Compound, Symmetry, System, expt., Theory, Result
Ba2ZrTiO6, Fm-3m, -, -, PBE, lowest optical phonon at the zone centre (negative if imaginary) 85.26 cm⁻¹; mean electronic relative permittivity 5.636; long-wavelength refractive index (mean over directions) 2.374; birefringence (extraordinary less ordinary index) 0.000
NbRuCuAl, Pmmm, -, -, PBEsol, formation energy -0.23 eV/atom
HgZnS₂, R3m, (0001) plane strained biaxially by +3%, -, HSE06@PBE, calculated smallest direct gap 1.234 eV
NbPdGe, P4/nmm, -, -, AM05, volume 16.3 Å³/atom
GaAl3N4, Cm, "+1% biaxial strain in the (001) plane, other dimensions held", -, PBE+D3, "hole mass (harmonic mean over directions) 0.723 m_e; energy relative to the unstrained cell 3.027 meV/atom; mean in-plane stress, positive in tension 4.411 GPa"
Sn3Ge2Si, Cm, -, -, r2SCAN, formation energy 0.09 eV/atom
BaCoFeAs₂, I4̄m2, (001) plane strained biaxially by +2%, -, PBE, "density of states within about 0.2 eV of the Fermi level 0.631 states/eV per atom; energy relative to the unstrained cell 6.621 meV/atom; mean in-plane stress, positive in tension 2.707 GPa"
InB₃N₃P, Pmm2, -, -, PET-OMat-S+D3(BJ) (machine-learned potential), volume 12.1 Å³/atom
Mo4SSe7, Pm, -1.5% biaxial strain in the (001) plane, -, r2SCAN+rVV10, calculated band gap 0.99 eV
Pd8In3Sn, P-6m2, at 12 GPa, -, CHGNet 0.3.0 (machine-learned potential), volume 15.9 Å³/atom
pyrochlore In₂Ge₂O₇, -, (110) plane strained biaxially by -1%, unstrained In2Ge2O7 (C2/m): band gap 4.43 eV, PBEsol0, calculated smallest direct gap 3.829 eV
Ga₃PAsSb, P3m1, -, -, PET-OMat-S (machine-learned potential), shear modulus (Hill average) 33.79 GPa; Young's modulus (Hill average) 84.14 GPa; elastic constant C11 102.8 GPa; elastic constant C12 30.73 GPa; elastic constant C13 28.76 GPa; elastic constant C33 113.1 GPa